Simulation summary

| formula | symmetry | case | functional | remark | result |
|---|---|---|---|---|---|
| Al + S system (two neutral atoms in free space) | - | lowest potential curve found, separated-atom asymptote set to zero | scalar-relativistic LDA | not checked against measurements | interaction energy (1.5 Å apart) 1.775 eV; interaction energy (1.6 Å apart) -1.304 eV; interaction energy (1.8 Å apart) -4.335 eV |
| otherwise H-terminated Si(001)-2×1 | - | band of the antisymmetric Si-H stretch of SiH3 bonded to Ge (2 modes per cell) at the reacting site after the step Si2H6(g) → SiH3* + SiH3* (at neighbouring atoms of two dimers in one row (bare Si and bare Ge)), computational cell 2.4 nm² in area | DFT-PBEsol | not checked against measurements; the product may have lower forms | infrared intensity (per cell, field normal to the surface) 5.5 km/mol |
| amorphous SiO₂ with a surface OH concentration of 4.1 × 10¹⁴ cm⁻² | - | etch step (*O)2SiF2 + HCl(g) → (*O)SiClF2 + *OH (HCl breaking the Si-O back bond; once the site has reacted with 1 HF), starting geometry around one Si atom: Si-F bonds of 1.57 and 1.58 Å, Si-O bonds of 1.59 and 1.61 Å, in a cell of 1.45 nm² | r2SCAN+rVV10 | one patch of a glass that a learned potential made; one site of one small amorphous model; the surface is metastable, as it has a lower form | Bader charge of the reacting Si atom at the transition state 3.33 e; Bader charge of the reacting O atom at the transition state -1.58 e; Bader charge of the reacting Cl atom at the transition state -0.67 e; Bader charge of the reacting H atom at the transition state 0.60 e |
| amorphous indium gallium zinc oxide with an atomic ratio of In:Ga:Zn = 1:3:2 | - | O atom (neighbours Ga at 1.85 Å (which has 4 O), Ga at 1.86 Å (4 O), In at 2.30 Å (6 O); 2.38 Å from the defect) at an O vacancy (charge 0; the missing O was bonded to 1 In and 3 Ga; nearest metals Ga at 1.4 Å, Ga at 1.5 Å, Ga at 2.4 Å, In at 2.4 Å and Ga at 3.2 Å) | r2SCAN ΔSCF | not checked against measurements; a learned potential made the glass | core-level O 1s binding-energy shift (relative to its element's mean in the defect-free film) 0.63 eV |
| bare TiN(100) vs. a-SiO₂, σ(OH) = 4.1 nm⁻² | - | initial uptake of MoCl5 after the inhibitor butylphosphonic acid (100 Pa; a full layer wherever it stays), precursor supplied at 10 Pa | transition-state theory on rev-vdW-DF2//r2SCAN+rVV10 (no better than guessing on published processes) | this method missed its lab check on sticking probabilities; first steps on ideal surfaces, not a film's selectivity; one patch of a glass that a learned potential made; the slab has a lower form; this approach missed its lab check on selectivity; uptake on SiO2 is rough; uptake on TiN(100) is rough | log10 of the uptake rate on TiN(100) over that on SiO2 (250 °C) -53.0; log10 of the uptake rate on TiN(100) over that on SiO2 (400 °C) -41.6; log10 of the uptake rate on TiN(100) over that on SiO2 (550 °C) -34.3 |
| amorphous form of In₂O₃ | - | O atom (bonded to 5 In; to 4 In without the defect; 3.41 Å from the defect) at interstitial H (charge +1; as a hydroxyl; nearest metals In at 2.5 Å, In at 2.6 Å, In at 2.7 Å, In at 2.7 Å and In at 2.7 Å) | DFT-r2SCAN | not checked against measurements; a learned potential made the glass; without the cell's charged background, about 0.2 eV higher per unit of positive charge; with the core hole its sign may differ | initial-state O 1s binding-energy shift (relative to its element's mean in the defect-free film) 0.28 eV; initial-state O 1s binding-energy shift (relative to the same atom without the defect) 0.13 eV |
| amorphous HfO₂ on an amorphous In₂O₃ substrate | - | In atom (bonded to 7 O at 2.20 to 2.40 Å; 4.6 Å into the amorphous In2O3 from the interface) in a stack | DFT-HSE06 | one small model of the interface | intrinsic-atomic-orbital (IAO) charge of In (ground state) 1.22 e |
| zinc-blende AlAs | F-43m | vacancy of As next to interstitial H, charge -2, Cs symmetry, local vibrational mode: the highest of 4, mainly a stretch of Al-H | DFT-r2SCAN | rough, as the stretch pulls hard on its neighbours | harmonic wavenumber 1859 cm-1; harmonic wavenumber (64-site cell, one k-point) 1876 cm-1; harmonic wavenumber (D in place of the defect's H) 1327 cm-1 |
| CH2CN adsorbed on Si-terminated IrSi(011) (axes b < a < c) | - | - | RPBE//rev-vdW-DF2 | the same calculation in rev-vdW-DF2 missed its lab check | formation energy (against CH4(g), NH3(g) and H2(g)) 3.30 eV |
| an interstitial H2 molecule in amorphous In-Ga-Zn oxide (In:Ga:Zn = 2:1:3) | - | mean over sites beside voids, Fermi level at the conduction band minimum, against H2 gas | DFT-HSE06 | a learned potential made the glass; not checked against measurements | formation energy (charge 0, where H2 stays whole) 0.33 eV |
| AlN(10-10), initially unterminated, after 1.1 N/nm² were exchanged for 3 Br each | - | removal of one surface atom as AlBr3(g), periodic surface cell, 0.93 nm² in area | r2SCAN+rVV10 | not checked against measurements; an upper bound | removal energy (at the easiest site found, with any ligands taken from the surface) 7.22 eV |
| cyclopentadienyl complex [AlCp(CH₃CH(CH₂)CH₃)2] on the (Al,Ir)-terminated IrAl(110) facet | - | - | r2SCAN+rVV10//rev-vdW-DF2 | the same calculation in rev-vdW-DF2 missed its lab check | formation energy (against Al(CH3CH(CH2)CH3)2Cp(g)) -3.90 eV; formation energy (against Al(s), CH4(g) and H2(g)) 8.36 eV |